| Crystal | Space group | System | Method | Result |
|---|---|---|---|---|
| Tb$_4$ZrAl$_{15}$ | R$\bar{3}$m, rhombohedral | - | phonons alone in r2SCAN, at 300 K | electron mean free path λ at 300 K (r2SCAN) 11.9 nm |
| Ga$_5$Bi$_2$ | R$\bar{3}$m, rhombohedral | - | r2SCAN+D4, from the Fermi surface | average unscreened plasma frequency 7.74 eV |
| CdI2-type SiS$_2$ | - | gap: HSE06, wavelength: 589, thickness: 500 | an independent-particle absorption spectrum (r2SCAN, shifted to HSE06's gap) | theoretical absorption onset relative to the band gap 0.96 eV; refractive index at 589 nm 2.74; birefringence (λ = 589 nm) 0.249 |
| Ni$_2$BeSi$_2$ | P$\bar{3}$m1, trigonal | - | GGA-PBEsol | ΔH$_f$ -0.54 eV atom⁻¹ |